Computed values

single-silanol α-cristobalite SiO₂(101) (4.9 nm⁻²) dosed with 2.5 nm⁻² HCl, one impact of a neutral 25 eV Ar atom, incident along the normal, aimed at a point 0.1 Å from the highest Si atom, on a line that passes 1.16 Å from H 0.5 Å above the top and 0.81 Å from O 0.1 Å below the top, slab at 0 K, at the moment of the greatest force on the projectile | r2SCAN molecular dynamics (remark: one trajectory, not a mean) | force on the projectile 20.8 eV/Å | distance from the projectile to the nearest O atom 1.73 Å | depth of the projectile (below the host's highest atom, negative above it) -1.08 Å
Si(100)-(2×1), with one Cl on each dimer atom, one impact of a neutral 50 eV Ar atom, incident at 30° from the normal, on a line that passes 1.19 Å from Cl 1.9 Å above the top and 1.03 Å from Si 1.2 Å below the top, slab at 0 K, at the moment of the greatest force on the projectile | r2SCAN molecular dynamics (remark: one trajectory, not a mean) | force on the projectile 32.3 eV/Å | distance from the projectile to the nearest Cl atom 1.63 Å | depth of the projectile (below the host's highest atom, negative above it) -3.18 Å | kinetic energy of the projectile 34.52 eV
bare a-Al₂O₃ surface, one impact of a neutral 35 eV Ar atom, incident along the normal, aimed at a point 0.1 Å from the middle of the widest gap between the top atoms, trajectory axis 0.60 Å from O sitting 1.6 Å below the top and 1.78 Å from Al sitting 1.7 Å below the top, slab temperature 0 K, at maximum force on the projectile | r2SCAN molecular dynamics (remark: one trajectory, not a mean; a learned potential made the glass) | force on the projectile 28.5 eV/Å | distance from the projectile to the nearest O atom 1.59 Å | depth of the projectile (below the host's highest atom, negative above it) 0.41 Å | kinetic energy of the projectile 19.57 eV
pristine Ru(0001), one impact of a neutral 75 eV Ar atom, normal incidence, impact parameter 0.77 Å to a topmost Ru and 1.30 Å to a second Ru 2.0 Å below the top, T = 0 K, at maximum force on the projectile | r2SCAN molecular dynamics (remark: one trajectory, not a mean) | force on the projectile 137.5 eV/Å | distance from the projectile to the nearest Ru atom 1.31 Å | depth of the projectile (below the host's highest atom, negative above it) -0.93 Å | kinetic energy of the projectile 32.60 eV
rearranged amorphous Si₃N₄ with F and NH, one impact of a neutral 25 eV H atom, straight down the normal, aimed 1.77 Å off the H atom sitting 0.7 Å above the top and 1.30 Å off the N atom at the top, slab at 0 K, at the point of strongest force on the projectile | r2SCAN molecular dynamics (remark: one trajectory, not a mean; a learned potential made the glass) | force on the projectile 60.8 eV/Å | distance from the projectile to the nearest Si atom 0.82 Å | depth of the projectile (below the host's highest atom, negative above it) 0.79 Å
pristine Cu(111), one impact of a neutral 5 eV O atom, normal incidence, impact parameters 0.71 Å and 1.90 Å to two topmost Cu atoms, T = 0 K, at maximum force on the projectile | r2SCAN molecular dynamics (remark: one trajectory, not a mean) | force on the projectile 32.8 eV/Å | distance from the projectile to the nearest Cu atom 1.32 Å | depth of the projectile (below the host's highest atom, negative above it) -1.05 Å
pristine Si₀.₅Ge₀.₅(100) in the p(2×2) asymmetric-dimer configuration, one impact of a neutral 35 eV Ar atom, incident along the surface normal, impact point 0.1 Å from the centre of the widest gap among the topmost atoms, path 0.51 Å from Ge at 2.9 Å below the top and 1.52 Å from Ge at 4.3 Å below the top, substrate at 0 K, snapshot at maximum force on the projectile | r2SCAN molecular dynamics (remark: one trajectory, not a mean) | force on the projectile 52.2 eV/Å | distance from the projectile to the nearest Ge atom 1.51 Å | depth of the projectile (below the host's highest atom, negative above it) 1.71 Å | kinetic energy of the projectile 7.96 eV